DFT results

## Sc6NiSi3 (scandium nickel silicide) (P6_3/m)
r2SCAN results
calculated band gap: 0.00 eV

## Mg2BeN2 (magnesium beryllium nitride) (Ibam)
HSEsol results
calculated band gap: 4.66 eV

## tantalum hemihydride (Ta2H) (R3)
r2SCAN results
calculated band gap: 0.00 eV

## A-type yttrium sesquioxide (P-3m1)
HSE06 results
calculated band gap: 5.75 eV
expt.: Y2O3 (Ia-3): band gap 5.6 eV (approximate)

## hexagonal terbium trihydroxide
HSE06 results
remark: 4f levels left out
calculated band gap: 5.58 eV

## Li4Fe3O7 (lithium iron oxide) (C2/m)
r2SCAN+U results
calculated band gap: 0.00 eV

## Pu2RuSi3 (plutonium ruthenium silicide) (Fmmm)
r2SCAN results
calculated band gap: 0.00 eV

## K2S2 (P63/mmc)
HSEsol results
calculated band gap: 2.64 eV

## BaRuRhSb2 (P4/nmm)
r2SCAN results
calculated band gap: 0.00 eV

## AgInSn2S6 (silver indium tin sulfide) (C2/m)
HSE06 results
calculated band gap: 2.14 eV

## CsMgAs (cesium magnesium arsenide) (P6_3/mmc)
HSEsol results
calculated band gap: 1.31 eV

## LuNiB4 (Pbam)
r2SCAN results
calculated band gap: 0.00 eV